DFT results

Calculations on a neutral As vacancy in AlB3P3As (Pm) (32-atom cell) with LDA (remark: doubtful: the moment doesn't fit the electron count, so bands are partly filled on this k-mesh) yield a computed energy separation between the highest filled and lowest empty states of 0.000 eV. Calculations on As substituting for Se (site 1 of 2) in Ag2Ga2Se3Po (C2) (1 in 12) with r2SCAN yield a computed energy separation between the highest filled and lowest empty states of 0.000 eV. Calculations on the Mg_In defect in In2Ga3As4Sb (F222) (1 in 6) with HSE06 yield a computed energy separation between the highest filled and lowest empty states of 0.000 eV. With TM, we obtain for the Va_Hg× defect (site 4 of 7) in CdHg7S3Te5 (P1) (32-atom cell) a computed energy separation between the highest filled and lowest empty states of 0.000 eV. Calculations on the Ge_As defect (site 1 of 3) in Ga7BAs4Sb4 (Amm2) (25% Ge) with r2SCAN yield a computed energy separation between the highest filled and lowest empty states of 0.000 eV. Calculations on the Ni_Ga defect in Ga2SiO5 (Cmcm) (25% Ni) with HSE06 yield a computed energy separation between the highest filled and lowest empty states of 1.900 eV, a total magnetization of the cell of 1 μB and a largest on-site spin moment of 0.875 μB. Calculations on the Pb_Mo defect in scheelite-type calcium molybdate (1 in 8) with DD-r2SCANH yield a computed energy separation between the highest filled and lowest empty states of 1.885 eV, a total magnetization of the cell of 2 μB and a largest on-site spin moment of 0.760 μB. Calculations on the Cl_S defect (site 3 of 3) in wurtzite-stannite Cu2HgGeS4 (1 in 16) with LDA yield a computed energy separation between the highest filled and lowest empty states of 0.000 eV.